Tm$_4$BeS$_7$ (P6$_3$) | HSE06 | mean atomic volume: 22.8 A^3/atom
NiFeV$_2$O$_8$ (P1) | r2SCAN+U | formation enthalpy: -1.87 eV/atom
O1-CoO$_2$ (P-3m1), spin-unpolarized | r2SCAN+rVV10 | formation enthalpy: -1.01 eV/atom
Mg$_2$ZrCl$_2$F$_6$ (C2/m) | HSE06 | computed minimum direct energy gap: 5.84 eV
CsVO3 (Pbcm) | PBE | computed band gap: 2.99 eV [lab value: optical gap 3.4 eV (approximate absorption edge)]
V$_2$O$_5$ (I4$_1$) | r2SCAN+U | density ρ: 1.84 g cm⁻³ | decomposition energy ΔE$_d$ (compound minus competing phases): 50 meV atom⁻¹ [lab value: V2O5 (Pmmn): density 3.357 g/cm³]
Mn(CN)2 (P-43m) | r2SCAN+rVV10 | density ρ: 1.60 g cm⁻³ | decomposition energy ΔE$_d$ (compound minus competing phases): 425 meV atom⁻¹ | cohesive energy: 5.54 eV/atom
NiTa$_2$O$_6$ (P4$_2$/mnm) | r2SCAN+U | net magnetic moment μ: 0.00 μ_B/atom
OsVF$_8$ (P2/c) | r2SCAN+U | density ρ: 5.02 g cm⁻³ | DOS at E$_F$: 0.12 per eV per atom
Ta2Cr3Al15 (Fmmm) | PBE | density ρ: 5.06 g cm⁻³ | decomposition energy ΔE$_d$ (compound minus competing phases): 26 meV atom⁻¹ | cohesive energy: 4.20 eV/atom | DOS at E$_F$: 0.14 per eV per atom
Au$_2$TlP$_2$ (Cmcm) | r2SCAN | density ρ: 10.31 g cm⁻³ | decomposition energy ΔE$_d$ (compound minus competing phases): -75 meV atom⁻¹ | cohesive energy: 3.34 eV/atom | DOS at E$_F$: 0.29 per eV per atom
LiFeSiO$_4$ (Imma) | r2SCAN | formation enthalpy: -2.34 eV/atom